CsAgCl2 (cesium silver chloride) in P4/nmm, (001) surface plane, film thickness 9.7 Å
functional: HSEsol
computed smallest direct gap: 3.956 eV

Bi2Te3 (bismuth telluride) in Pnma, atomically thin sheet, 2-layer-thick film
functional: LDA (VWN)
computed smallest direct gap: 0.889 eV
measured: bulk Bi2Te3 (R-3m): smallest direct gap = 0.18 eV

AgBS2(001) slab in C2/c, film thickness 11.6 Å
functional: hybrid DFT (HSE06)
computed smallest direct gap: 3.338 eV

Pb4SSe2Te in P4/mmm, (110) surface, 12.3 Å film
functional: hybrid DFT (HSE06)
computed smallest direct gap: 1.236 eV

Cd4HgSeTe4(100) slab in Imm2, film thickness 4.5 Å
functional: hybrid DFT (HSE06)
computed smallest direct gap: 2.548 eV

Na2LiRhH6 (sodium lithium rhodium hydride) in Fm-3m, (110) surface plane, film thickness 10.2 Å
functional: hybrid DFT (HSE06)
computed smallest direct gap: 4.059 eV

CdS2Te2Zn3(11-20) slab in P3m1, film thickness 8.3 Å
functional: hybrid DFT (HSE06)
computed smallest direct gap: 2.571 eV

K2PbSnAs2 (potassium lead tin arsenide) in P3m1
functional: r²SCAN+rVV10+SOC
computed smallest direct gap: 0.490 eV

O6RaSb2 in P-31m
functional: hybrid DFT (HSE06)
computed smallest direct gap: 4.777 eV

MgCdZn4O6 (magnesium cadmium zinc oxide) in C2/m, (100) surface plane, film thickness 13.0 Å
functional: DFT (r2SCAN)
computed smallest direct gap: 1.312 eV

In2Ga2AlN5 (indium gallium aluminum nitride) in C2, (100) surface plane, film thickness 7.4 Å
functional: DFT (r2SCAN)
computed smallest direct gap: 0.677 eV

AsSSc(100) slab in P4/nmm, film thickness 10.9 Å
functional: HISS
computed smallest direct gap: 1.178 eV